Simulation summary

crystal, space group, case, functional, remark, result
Fe9Ge, #12, -, r2SCAN, -, shortest distance between two atoms 2.446 Å
AcCFN2 (010), #11, 8.2 Å film, HSE06, -, theoretical band gap 4.43 eV
MgPt2W, #123, "neutral missing Mg atom, 32-atom cell, from the pure elements", rVV10, doubtful: it includes the strain energy of another functional's geometry, defect formation energy 1.32 eV
AgNiPt2 (11-20), #166, 5.5 Å film, r2SCAN, -, net moment 0.45 μB/atom
TaTi2SnS8, P2/m, -, LDA, -, density of states within about 0.4 eV of the Fermi level 0.362 states/eV per atom
Cd6HgSe7, #160, -, vdW-DF3-opt2, -, theoretical gap between filled and empty levels 0.000 eV
La2PdSi3, P6/mmm, -, optB88-vdW, -, density of states within about 0.4 eV of the Fermi level 0.422 states/eV per atom
epsilon-FeSi, -, "Sn replacing Fe, 1 in 16", r2SCAN, "doubtful: the moment doesn't fit the electron count, so bands are partly filled on this k-mesh", net spin moment of the cell 10.58 μB; largest spin moment on one atom 1.562 μB